[r²SCAN] Ca2MgAu7 in P-4m2: Bader partial charge averaged over Ca sites = 1.48 e, Bader partial charge averaged over Mg sites = 1.61 e, Bader partial charge averaged over Au sites = -0.65 e
[r²SCAN] Ti4VH10 in I4/m: Bader partial charge averaged over Ti sites = 1.51 e, Bader partial charge averaged over V sites = 1.24 e, Bader partial charge averaged over H sites = -0.73 e
[r²SCAN] SrPd2Ga3 in #63: Bader partial charge averaged over Sr sites = 1.37 e, Bader partial charge averaged over Pd sites = -0.78 e, Bader partial charge averaged over Ga sites = 0.06 e
[r²SCAN] V12AuSi3 in #47: Bader partial charge averaged over V sites = 0.54 e, Bader partial charge averaged over Au sites = -2.06 e, Bader partial charge averaged over Si sites = -1.48 e
[r²SCAN+rVV10] Li2PbSnI6 in #146: Bader partial charge averaged over Li sites = 0.91 e, Bader partial charge averaged over Pb sites = 1.02 e, Bader partial charge averaged over Sn sites = 1.00 e, Bader partial charge averaged over I sites = -0.64 e
[r²SCAN] HfZr4Cu in P4/mmm: Bader partial charge averaged over Hf sites = -0.35 e, Bader partial charge averaged over Zr sites = 0.41 e, Bader partial charge averaged over Cu sites = -1.28 e
[r²SCAN] Mn22SiC6 in #225: Bader partial charge averaged over Mn sites = 0.43 e, Bader partial charge averaged over Si sites = -0.58 e, Bader partial charge averaged over C sites = -1.47 e
[r²SCAN] La2Ag3In4Al in #115: Bader partial charge averaged over La sites = 1.53 e, Bader partial charge averaged over Ag sites = -0.76 e, Bader partial charge averaged over In sites = -0.32 e, Bader partial charge averaged over Al sites = 0.50 e